First-principles data

Within PBEsol, HfN$_3$VZr (Imm2, no. 44) (-2% biaxial strain in the (001) plane) is found to have a calculated band gap of 0.0 eV.
Within optB88-vdW, Ca$_2$Cr$_2$O$_5$ (Pbam, no. 55) (+2% biaxial strain in the (001) plane) (remark: not the ground state) is found to have a largest spin moment on one atom of 2.723 μB.
Within PBEsol, Ge$_2$IrNi$_3$Si$_2$ (Pm, no. 6) (+3% biaxial strain in the (001) plane) is found to have a density of states within about 0.2 eV of the Fermi level of 0.318 states/eV per atom, an energy relative to the unstrained cell of 18.08 meV/atom and a mean in-plane stress, positive in tension of 7.081 GPa.
GeSn (C2/m, no. 12) was studied in rSCAN, where its calculated band gap equals 0.0 eV.